First-principles data

1. beta-gallia, Sb at the Ga position (SbGa), charge +1, spin 1/2, on the Ga site with 6 O at a mean 2.00 Å, about Cs symmetry, nucleus: O with 2 Ga at 1.85 Å and 1 Sb at 2.07 Å, 2.07 Å from the atom with the most spin: DFT-HSE06 (remark: this charge is never the stable one) ¹⁷O A-tensor eigenvalue of smallest magnitude -145 MHz, ¹⁷O A-tensor eigenvalue of intermediate magnitude -145 MHz, largest-magnitude principal value of the ¹⁷O hyperfine tensor -187 MHz, core-polarisation term of the isotropic ¹⁷O HFCC 8.69 MHz
2. rhombohedral LaAlO3 (R-3c), interstitial Au: r2SCAN with HSE06 band edges (remark: a further charge may be stable; a lower state may be missing; the guest may have taken a host atom's site) lowest stable charge state -1 e
3. InAs(110) (clean surface), N atom (in H3N2; bonded to 2 H and N, and to In of the surface) of the adsorbed product of the step N2H4 → NHNH2* + H* (N2H4 dissociates at a bond to H), coverage 0.64 per nm²: r2SCAN on r2SCAN+rVV10 geometries (remark: the product may have lower forms) N Bader charge (ground state) -0.87 e, QTAIM charge of N in the presence of the core hole, including the hole's charge -1.00 e, increase in the adsorbate's Bader electron population with the core hole (an overestimate of the charge transfer) 0.40
4. the reaction Ni(CO)4* → Ni(CO)3* + CO* on Ni-terminated δ-Ni2Si(100) (axes b < a < c): harmonic transition-state theory on RPBE//rev-vdW-DF2 (remark: it probably has a faster way to split; no saddle, as the path falls straight to the products) log10 of the forward rate coefficient in s⁻¹ at 200 °C 7.7, log10 of the forward rate coefficient in s⁻¹ at 300 °C 8.4, log10 of the forward rate coefficient in s⁻¹ at 400 °C 8.9, log10(k<sub>rev</sub>/s⁻¹) at 300 °C, per site at unit coverages -6.0, log10 of the reactive sticking probability at 300 °C -0.5
5. reaction Ni(CH2CHCH2)2(g) + 3 Al(CH3)3(g) → NiAl(s) + 2 Al(CH2CHCH2)(CH3)2(g) + 5/4 C2H4(g) + 5/2 CH4(g): r2SCAN+rVV10//rev-vdW-DF2 (remark: this method missed its lab check, putting depositions too far uphill) electronic contribution to the reaction energy -2.59 eV, Gibbs free energy of reaction at 200 °C and 1 bar partial pressure of each gas -3.15 eV, Gibbs free energy of reaction at 300 °C and 1 bar partial pressure of each gas -3.27 eV, Gibbs free energy of reaction at 400 °C and 1 bar partial pressure of each gas -3.40 eV
6. SiO<sub>2</sub> on (110) silicon, Si atom (bonded to 1 H at 1.70 Å and 4 Si at 2.34 to 2.52 Å; bonded to the added H; 7.0 Å into the Si from the interface) at interstitial H (charge -1; 8.4 Å into the Si from the interface) in a stack: r2SCAN ΔSCF on HSE06 geometries (remark: atoms' shifts narrowly missed their lab check; one small model of the interface; the frozen core made Si's shifts 12% too large in test molecules) Si 2p core-level shift relative to the mean binding energy inside defect-free Si -0.46 eV
7. initially bare amorphous InGaZnO4, then modified (O replaced by 2 F: 7.7 per nm²), recoil ejection of ZnF from the surface, kick along the outward normal to the group ZnF as a whole with ligands that it shared with its neighbours, which has 1 Zn-O, 3 Zn-F and 1 F-Ga bonds to the surface and whose Zn lies 1.01 Å below the highest atom, 1.16 nm² cell at 0 K, one trajectory after a recoil of 7.113 eV, the departing fragment being the kicked atoms with any ligands that hung on them, less any that have broken away: r2SCAN molecular dynamics (remark: may be off, as the trajectory didn't conserve energy well; a learned potential made the glass) vertical rise of the escaping fragment at 14.32 fs 0.56 Å, vertical rise of the escaping fragment at 28.79 fs 1.07 Å, vertical rise of the escaping fragment at 44.3 fs 1.55 Å, vertical rise of the escaping fragment at 61.71 fs 2.01 Å, vertical rise of the escaping fragment at 85.71 fs 2.52 Å, vertical rise of the escaping fragment at 112.61 fs 3.03 Å
8. TiF<sub>4</sub> adsorbed on the F-precovered Si-terminated C54-TiSi<sub>2</sub>(111) surface (13.2 F/nm²), 1.36 nm² cell: optB88-vdW//rev-vdW-DF2 (remark: the same calculation in rev-vdW-DF2 missed its lab check on clean surfaces; the surface itself rearranges; the layer rearranges into a lower form than its reference; an adsorbed state may be short-lived; the layer has a lower arrangement that the search missed; the search may have missed a lower arrangement of the layer; may include a further rebuilding of the surface; the layer is metastable) adsorption energy E<sub>ads</sub> (negative = bound) -0.46 eV, coverage-induced change in adsorption energy from the clean surface (positive if weaker) -0.15 eV
9. rutile (titanium(IV) oxide), Hg at the Ti position (HgTi), net spin 1 μB at charge -1 and 0 μB at charge -2: HISS (remark: one charge is never the lowest (negative U); depends on the cell's size; such values missed their lab check) vertical optical emission energy, conduction band to defect, charge -1 before capture 1.93 eV, vertical optical ionization energy, electron to the conduction band, initial charge state -2 4.00 eV
10. 3C-SiC (F-43m), Mn on Si's site, net spin 4 μB at charge -1 and 5 μB at charge -2: DD-r2SCAN (remark: the carrier changes its orbital on the way; such barriers missed their lab check, and real ones can be far lower) classical electron trapping barrier from configuration-coordinate potential energy curves, defect charge -1 before capture 0.00 eV, E<sub>b</sub> (Marcus), electron capture, q = -1 0.00 eV
11. a-TeO<sub>2</sub>, reaction Te-O + HF → Te-F + H-O of one molecule with one Te-O bond, at the bond with the lowest transition state found: r2SCAN on r2SCAN+rVV10 geometries (remark: barely checked against measurements; a learned potential made the glass; probably about 0.2 eV too low, to judge by coupled cluster on molecules; the molecule may have easier ways to react) reaction barrier measured from the molecule's most stable state beside the bond 0.56 eV
12. a-Ga-Zn-O (cation ratio Ga:Zn = 2:1), Zn atom (bonded to 5 O; to 4 O without the defect; 3.35 Å from the defect) at an O vacancy (charge +2; the missing O was bonded to 3 Ga; nearest metals Ga at 1.7 Å, Ga at 1.9 Å, Ga at 2.5 Å, Ga at 3.3 Å and Zn at 3.3 Å): DFT-r2SCAN (remark: such values missed their lab check; a learned potential made the glass; includes a lasting rearrangement of the glass) C_Q(⁶⁷Zn) -14.5 MHz, asymmetry η<sub>Q</sub> of the quadrupole coupling tensor 0.64
13. Al7 N8 Sc1 (Cm), Bi at the Sc position (BiSc), an ordered alloy: DFT-r2SCAN (remark: the spin is unsure) number of unpaired electrons in the +2 charge state 0.0, number of unpaired electrons in the +1 charge state 1, number of unpaired electrons in the 0 charge state 0.0, number of unpaired electrons in the -1 charge state 1, on-site magnetic moment of Bi in the +1 charge state, integrated over the PAW sphere 0.05 μ_B, on-site magnetic moment of Bi in the -1 charge state, integrated over the PAW sphere 0.30 μ_B
14. single gallium adatom on the hydrogen-terminated (111) surface of silicon (one hydrogen atom per top-layer atom): r2SCAN+rVV10 (remark: this method missed its lab check on barriers; may depend on the cell and k-mesh) E<sub>a</sub> for hopping along the fast-diffusion direction 0.079 eV
15. a-In-Ga-O (cation ratio In:Ga = 2:1), Ga atom (neighbours O at 1.83, 1.85 and 1.90 Å; H at 1.58 Å; nearest metal Ga at 3.01 Å; 1.58 Å from the defect) at an O vacancy holding two H (charge 0; as two H on metals; the missing O was bonded to 2 In and 2 Ga; nearest metals Ga at 2.0 Å, Ga at 2.0 Å, In at 2.6 Å, In at 2.6 Å and Ga at 3.5 Å): DFT-r2SCAN (remark: such values missed their lab check; a learned potential made the glass) gallium-71 quadrupolar coupling C_Q 11.9 MHz, asymmetry η<sub>Q</sub> of the quadrupole coupling tensor 0.77
16. the aqueous cleavage of the In-O bond of In(OH)2(H2O)-OSi(OH)3 (a cluster model of a silicate of In) by H2O2 (keeping its O-O bond), 3 further explicit waters, etchant at 1 mol/L, a path on which the metal first binds the new group: r2SCAN-D4/SMD//B3LYP-D4 (remark: this method missed its lab check; includes the metal's uptake of water; the metal may hold too few waters; forms with a further bridge, which can be much lower, were left out) relative Gibbs energy of IM3 (bond unbroken, new non-aqua ligand on the metal center, separated reactants = 0, 25 °C) -26.9 kJ mol⁻¹, Gibbs energy ΔG of the post-reactive complex relative to the reactants at infinite separation (25 °C) -33.2 kJ mol⁻¹
17. β-phase ZrF<sub>4</sub>(100), reaction Zr* + 4 F* + 4 Htfac(g) → Zr vacancy + Zr(tfac)4(g) + 4 HF(g) (tfac = trifluoroacetylacetonate) at a top Zr atom (originally bonded to 6 F), 1.54 nm² cell: rev-vdW-DF2//r2SCAN+rVV10 (remark: r2SCAN+rVV10 missed its lab check on which materials etch) overall reaction energy per atom removed 2.69 eV
18. HCOOH* → HCOO* + H*, Ir(111), 2.5 Me-amd nm⁻² precoverage, 1.61 nm² cell, Me-amd: N,N'-dimethylacetamidinate: harmonic transition-state theory on r2SCAN+rVV10//rev-vdW-DF2 (remark: the same calculation in rev-vdW-DF2 missed its lab check on clean surfaces' barriers; the barrier may be too high, as the path starts above the reactants' lowest state; any barrier to entering the layer is left out) log10(reaction probability per collision from the gas) at 300 °C, site blocking by the layer ignored 0.0
19. gaseous Se(OiPr)2, name: diisopropoxoselenium: r2SCAN-D4//ωB97X-D3(BJ) (remark: not checked against measurements) ionisation energy (vertical) 8.13 eV, adiabatic ionization energy (AIE) 7.59 eV, EA_adiab 1.05 eV, vertical detachment energy of the anion 2.52 eV
20. stibnite antimony(III) sulfide, Ar at an interstitial site (Ar<sub>i</sub>), in the growth that favours it most, with chemical potentials relative to the elements of 0 eV for Ar: r2SCAN+rVV10 with HSE06 band edges (remark: a lower state may be missing; the guest may have taken a host atom's site; not converged with the cell's size; not checked against measurements) E<sub>f</sub>(q = +2, E<sub>F</sub> = E<sub>VBM</sub>) 0.34 eV
21. vacuum-separated HfO<sub>2</sub> (010) slab containing 6 cation planes and constructed from the non-centrosymmetric orthorhombic structure (space group Pca2_1), polar axis c, 2×1 cell, bare, doped with 1 Si for Hf per 53 Å² cell, dopants in the outermost cation layer at the face with the higher vacuum level before doping: LDA on r2SCAN+rVV10 geometries (remark: not checked against measurements) Si substitution energy referenced to α-cristobalite (taken up) and monoclinic HfO<sub>2</sub> (given off) -0.385 eV per Si, doping-induced change in the work function difference between faces (initially higher vacuum-level face minus initially lower) -0.15 eV
22. the gas-phase ligand exchange Cu(hfac)(cod) + AlH3 → CuH(cod) + AlH2(hfac), cod: 1,5-cyclooctadiene, hfac: hexafluoroacetylacetonate: PBE0-D3(BJ)//ωB97X-D3(BJ) (remark: not checked against measurements) singlet TS enthalpy at 298 K with respect to the isolated reactants (step 2 of 2) -126.7 kJ mol⁻¹
23. cubic boron nitride, Si at the B position next to a missing N atom (SiB–VN), charge -1, spin 1/2, about C1 symmetry, nucleus: B with 3 N at 1.54 to 1.61 Å and 1 Si at 2.02 Å, 2.7 Å from the atom with the most spin: PBEsol on HSE06 geometries ¹¹B isotropic HFCC 48.5 MHz, axial part b of the boron-11 hyperfine tensor (where A∥ = a + 2b) 7.26 MHz, C<sub>Q</sub>(¹¹B) -1.88 MHz, site spin magnetisation (Voronoi-cell integration) 0.095 electrons
24. a-In-Zn-O (cation ratio In:Zn = 1:1), O atom (bonded to 2 In and 2 Zn at 1.90 to 2.19 Å), defect-free, quenched sample 5: r2SCAN with semicore states (remark: such values missed their lab check; a learned potential made the glass) ¹⁷O quadrupolar coupling constant C_Q 1.72 MHz